{"compound": "densified non-crystalline SiO2", "system": "one Cl2 molecule", "method": "transition-state theory on r2SCAN on r2SCAN+rVV10 geometries", "remark": "not checked against measurements; the glass is a bond-switching model; for the intact gas, which may also react with the glass; uncertain by an order of magnitude or more; a real film may be far more permeable; in some cells a lower path may be missing", "log10 permeability in mol/(m s Pa) at 25 °C (dilute-gas limit, median of 5 cells)": -81.6, "log10 permeability in mol/(m s Pa) at 200 °C (dilute-gas limit, median of 5 cells)": -57.6, "log10 permeability in mol/(m s Pa) at 400 °C (dilute-gas limit, median of 5 cells)": -45.4, "log10 permeability in mol/(m s Pa) at 900 °C (dilute-gas limit, median of 5 cells)": -32.9}
{"compound": "organosilicate glass (SiCOH) with two methyl groups to three Si (modelled as Si27C18O45H54)", "system": "one Cl2 molecule", "method": "transition-state theory on PBE0-D3(BJ) on r2SCAN+rVV10 geometries", "remark": "not checked against measurements; the glass is a bond-switching model; may hold only below about 10^5 Pa; for the intact gas, which may also react with the glass; uncertain by an order of magnitude or more; a real film may be far more permeable; in some cells a lower path may be missing, or the top is approximate, as no saddle converged, or what the saddle joins is unconfirmed", "log10 permeability in mol/(m s Pa) at 25 °C (dilute-gas limit, median of 5 cells)": -22.8}